Formula	System	Functional	Remark	Result
pristine TiN(100)	W atom (in Cl4W; bonded to 4 Cl, and to N and Ti of the surface) of reacted WCl6 (split into Cl4W (on N and Ti) and 2 × Cl (on Ti)), coverage 0.86 per nm²	PBEsol ΔSCF on r2SCAN+rVV10 geometries	not checked against measurements; other products may be lower; less sure for a transition metal in a compound	W 4f7/2 BE shift from W with 6 bonded Cl neighbors in WCl₆ vapor (WF of the adsorbate-free surface added) -7.82 eV
(101) surface of α-cristobalite SiO₂ with a single-silanol density of 4.9 nm⁻²	W atom (in C2H5Cl3W; bonded to C and 3 Cl, and to O of the surface) of the adsorbed product of the step O-WCl4* + BEt3 → O-WEtCl3* + BEt2Cl (earlier: WCl5 binds at O-H and loses Cl as HCl), coverage 0.61 per nm²	r2SCAN ΔSCF on r2SCAN+rVV10 geometries	not checked against measurements; the product may have lower forms; about the mean of a spin-split line; less sure for a transition metal in a compound	W 4f7/2 XPS peak shift in binding energy, referenced to W with 6 bonded F neighbours in WF₆ vapour -5.14 eV; initial-state W 4f7/2 chemical shift referenced to W bonded to 6 F atoms in the free WF₆ molecule -3.26 eV; final-state relaxation contribution to the W 4f7/2 chemical shift from tungsten bonded to 6 fluorine atoms in the free WF₆ molecule -1.88 eV
uncovered (0001) face of ruthenium	W atom (in Cl4W; bonded to 4 Cl, and to 3 Ru of the surface) of reacted WCl6 (split into Cl4W (on Ru) and 2 × Cl (on Ru)), coverage 0.99 per nm²	r2SCAN ΔSCF on r2SCAN+rVV10 geometries	not checked against measurements; other products may be lower; less sure for a transition metal in a compound	W 4f7/2 BE shift from W with 6 bonded Cl neighbors in WCl₆ vapor (WF of the adsorbate-free surface added) -5.96 eV; tungsten 4f7/2 chemical shift (initial-state part, relative to tungsten bonded to 6 Cl in WCl₆ vapour, after adding the work function of the surface without adsorbates) -2.76 eV; final-state (FS) term of the W 4f7/2 CLS (ref. W bound to 6 Cl in WCl₆ gas, adsorbate-free surface WF added) -3.20 eV